DFT results

HSE gives the N_O-N_O associate in m-ZrO2 (charge +3, spin 1/2, on the O site with 3 Zr at a mean 2.09 Å and the O site with 3 Zr at a mean 2.09 Å, about C1 symmetry, nucleus: O with 4 Zr at 2.15 to 2.26 Å, 2.63 Å from the atom with the most spin) an isotropic ¹⁷O hyperfine coupling a of -2.61 MHz, an axial ¹⁷O hyperfine coupling b (A∥ = a + 2b) of -1.21 MHz, a quadrupole coupling eQVzz/h of ¹⁷O of -0.91 MHz, a field-gradient asymmetry η of 0.10, a net spin on the atom (in its Voronoi cell) of 0.009 electrons and a net p spin on the atom (in its PAW sphere) of 0.004 electrons.
PBEsol on HSE06 geometries gives the point defect Os_Hf in monoclinic HfO2 (charge -1, spin 1/2, about C1 symmetry, nucleus: O with 1 Os at 2.01 Å and 2 Hf at 2.01 to 2.12 Å, 2.01 Å from the atom with the most spin) an isotropic ¹⁷O hyperfine coupling a of -2.44 MHz, an axial ¹⁷O hyperfine coupling b (A∥ = a + 2b) of -6.44 MHz, a quadrupole coupling eQVzz/h of ¹⁷O of -3.38 MHz and a net spin on the atom (in its Voronoi cell) of 0.048 electrons.
DD-PBE0 on HSE06 geometries gives the La_Zr-W_Hf associate in HfZrO4 (Pc) (polar orthorhombic phase, Hf and Zr in alternate (001) planes, charge 0, spin 1/2, about C1 symmetry, nucleus: O with 1 W at 2.09 Å, 2 Zr at 2.15 to 2.37 Å and 1 Hf at 2.22 Å, 2.09 Å from the atom with the most spin) an isotropic ¹⁷O hyperfine coupling a of 0.07 MHz, an axial ¹⁷O hyperfine coupling b (A∥ = a + 2b) of -4.81 MHz, a quadrupole coupling eQVzz/h of ¹⁷O of -2.17 MHz and a net spin on the atom (in its Voronoi cell) of 0.040 electrons.
PBEsol on HSE06 geometries gives the point defect Ni_Al in sapphire (Al2O3) (charge 0, spin 1/2, about C1 symmetry, nucleus: O with 1 Ni at 1.87 Å and 3 Al at 1.87 to 2.00 Å, 1.87 Å from the atom with the most spin) an isotropic ¹⁷O hyperfine coupling a of -1.05 MHz, an axial ¹⁷O hyperfine coupling b (A∥ = a + 2b) of 2.06 MHz, a quadrupole coupling eQVzz/h of ¹⁷O of -5.61 MHz and a net spin on the atom (in its Voronoi cell) of -0.021 electrons.
DD-PBE0 on HSE06 geometries predicts that vanadium (V, which isn't a vacancy) on Hf's site in HfSiO4 (I41/amd) (charge -1, spin 1, about Cs symmetry, nucleus: O with 1 Si at 1.62 Å, 1 V at 2.01 Å and 1 Hf at 2.20 Å, 2.01 Å from the atom with the most spin) has an isotropic ¹⁷O hyperfine coupling a of 5.51 MHz, an axial ¹⁷O hyperfine coupling b (A∥ = a + 2b) of -0.83 MHz, a quadrupole coupling eQVzz/h of ¹⁷O of 3.13 MHz and a net spin on the atom (in its Voronoi cell) of 0.026 electrons.
r2SCAN on HSE06 geometries predicts that the N_O-V_Y associate in cubic Y2O3 (Ia-3) (charge +1, spin 1/2, on the Y site with 6 O at a mean 2.28 Å, about C1 symmetry, nucleus: O with 4 Y at 2.23 to 2.33 Å, 3.14 Å from the atom with the most spin) (remark: in a test radical the isotropic part was over 25% off the all-electron value) has an isotropic ¹⁷O hyperfine coupling a of -2.45 MHz and an axial ¹⁷O hyperfine coupling b (A∥ = a + 2b) of -1.32 MHz.
PBEsol on HSE06 geometries predicts that the Ti_Mg-V_O associate in MgO (charge -1, spin 3/2, about C4v symmetry, nucleus: O with 5 Mg at 2.01 to 2.12 Å and 1 Ti at 2.24 Å, 2.24 Å from the atom with the most spin, mean of 4 alike) (remark: not a gapped ground state in this method) has an isotropic ¹⁷O hyperfine coupling a of -1.00 MHz, an axial ¹⁷O hyperfine coupling b (A∥ = a + 2b) of 1.35 MHz, a quadrupole coupling eQVzz/h of ¹⁷O of 0.39 MHz and a net spin on the atom (in its Voronoi cell) of 0.066 electrons.
PBEsol on HSE06 geometries gives the point defect Ag_Ga in beta-Ga2O3 (C2/m) (charge +1, spin 1/2, on the Ga site with 6 O at a mean 2.00 Å, about C1 symmetry, nucleus: O with 2 Ga at 1.85 to 1.95 Å and 1 Ag at 2.15 Å, with the most spin) an isotropic ¹⁷O hyperfine coupling a of -47.9 MHz, an axial ¹⁷O hyperfine coupling b (A∥ = a + 2b) of -45.4 MHz, a quadrupole coupling eQVzz/h of ¹⁷O of 6.25 MHz and a net spin on the atom (in its Voronoi cell) of 0.290 electrons.
HSE gives the Ga_Si-Li_i associate in α-quartz SiO2 (charge +1, spin 1/2, about C1 symmetry, nucleus: O with 1 Si at 1.70 Å and 1 Ga at 1.93 Å, with the most spin) (remark: HSE06, which gave the structure, may spread the hole too far) an isotropic ¹⁷O hyperfine coupling a of -50.7 MHz, an axial ¹⁷O hyperfine coupling b (A∥ = a + 2b) of -127 MHz, a quadrupole coupling eQVzz/h of ¹⁷O of -13.3 MHz, a field-gradient asymmetry η of 0.61, a net spin on the atom (in its Voronoi cell) of 0.836 electrons and a net s spin on the atom (in its PAW sphere) of 0.012 electrons.